First-principles data

We ran r²SCAN+SOC on Ge7SbSi16 (P-3m1) (far pair) (remark: doubtful: it includes the strain energy of another functional's geometry) and found that its E(pair) − E(isolated defects) is 0.122 eV.

We ran HSE06 hybrid DFT on Si_{Co} (12-fold site) in γ′-Co₄N (1 in every 28 substituted) and found that its net spin magnetisation per cell is 47.4 μB and its highest spin moment of any atom is 2.264 μB.

We ran DFT (PBEsol) on Va_{Co}⁰ (next to 8 Co and 4 Cu) in Co₃Cu (P4/mmm) (supercell of 32 atoms) and found that its mean outward displacement of first-shell atoms from the defect site is -0.020 Å and its maximum host-atom displacement is 0.026 Å.

We ran r²SCAN+SOC on Va_{Y}⁰ (14-fold site) in Y₅Ru₄Ga (P4/mmm) (supercell of 40 atoms) (remark: doubtful: a label or description may not fit the structure that was computed) and found that its density of states N(E) averaged over approximately EF ± 0.4 eV is 0.678 states/eV per atom.

We ran HISS on the (100) surface of HfZrZn4 (Immm) (6.4 Å film) (remark: doubtful: it includes the strain energy of another functional's geometry) and found that its specific surface energy is 1.86 J/m^2.

We ran r2SCAN meta-GGA on Au₃InBi (P3m1) and found that its average volume per atom is 23.2 Å³/atom.

When a (11-20)-oriented MgZn₃S₃Se surface (P3m1) (7.8 Å thick film) is calculated with DFT (PBEsol), the E_vac − E_CBM is 3.52 eV.

We ran r2SCAN meta-GGA on a (010)-oriented La₂WMoC₃ surface (Cm) (6.8 Å thick film) and found that its density of states N(E) averaged over approximately EF ± 0.2 eV is 0.596 states/eV per atom.

We ran BLYP on a (100)-oriented HfTiC₂ surface (Pmmn) (9.5 Å thick film) (remark: doubtful: it includes the strain energy of another functional's geometry) and found that its specific surface energy is 3.02 J/m^2.

When a (100)-oriented CrIr₃ surface (Pmmn) (8.5 Å thick film) is calculated with PET-OMat-S (machine-learned potential), the specific surface energy is 2.46 J/m^2.

When a (010)-oriented Mg₅VRh₆ surface (Cmmm) (6.5 Å thick film) is calculated with r²SCAN+rVV10, the density of states N(E) averaged over approximately EF ± 0.2 eV is 0.556 states/eV per atom.

When Fe2Co3Pd3 (P3m1) is calculated with PBEsol+DMFT, the largest lasting magnetic moment of any d shell in the paramagnetic regime is 2.500 μB and the max. instantaneous d moment is 2.765 μB.

When CaPtGe (P31m) is calculated with r2SCAN meta-GGA, the lattice constant a is 7.066 Å and the unit-cell parameter c is 4.049 Å.

When TiCuAl₂ (P4/mmm) is calculated with r2SCAN meta-GGA, the average volume per atom is 14.4 Å³/atom.

When the (010) surface of In2Au2Sn (P21/m) (4.7 Å film) is calculated with r2SCAN meta-GGA, the specific surface energy is 0.65 J/m^2.

We ran WC on a neutral Ga interstitial in Ga4PAsSb2 (Amm2) (32-atom cell, from the pure elements) (remark: doubtful: it includes the strain energy of another functional's geometry) and found that its ΔEf is 1.53 eV.